Calculated properties

formula  space group  method  formation energy [eV per atom]
Ca₂PdZn₃Al₄  #115  r2SCAN  -0.41
Y2TaPt9  P4/mmm  r2SCAN  -0.98
Fr₂KScBr₆  #225  r²SCAN+rVV10  -2.03
C₁₅H₂₆O₃S  #1  r²SCAN+rVV10  -0.24
Pd₉ZnIn₂  #123  r2SCAN  -0.42
Na₂Y₂HfS₆  #12  r2SCAN  -2.04
Cs₂AlBSe₄  #5  r²SCAN+rVV10  -1.06
K₃ZnF₅  #140  r2SCAN  -2.82
TiPd₂  #139  r2SCAN  -0.65
LaRh2GaGe  I4mm  r2SCAN  -0.95
HgAuBr₄  #15  r²SCAN+rVV10  -0.30
Ba₅In₄Sb₆  #59  r²SCAN+rVV10  -0.95
La₈PtSe₄S₃  #166  r²SCAN+rVV10  -2.21
Ti₅Cu  #189  r2SCAN  0.07
Li₂CrTiSe₄  #10  r2SCAN  -1.24
Na₃YPu₂S₆  #12  r2SCAN  -2.01
VBrCl  #156  r²SCAN+U+rVV10  -1.41
CsAuBr2Cl  I4/mmm  r²SCAN+rVV10  -1.13
Nd₃FeGaS₇  #173  r2SCAN  -1.77
Ca₂HfPt₇As₃  #119  r2SCAN  -0.99
TaPd₂Cu₂  #12  r2SCAN  -0.25
LaYAlGe  #38  r2SCAN  -0.74
Hg₃USe₂Cl₆  #12  r²SCAN+rVV10  -1.21
SmCuW2O8  P-1  r2SCAN  -2.46
Nb4Ni4Si7  I4/mmm  r2SCAN  -0.65
Ca₂Ag₃Zn₄  #69  r2SCAN  -0.17
HfNiAl₅  #123  r2SCAN  -0.46
Zr6MoCo5  Cmmm  r2SCAN  -0.25
Ba₆PN₂  #12  r²SCAN+rVV10  -0.72
Am₂MoN₄  #70  r2SCAN  -1.04
Y4ZnGa3  P4/mmm  r2SCAN  -0.60
ZrRuIrZn  #47  r2SCAN  -0.55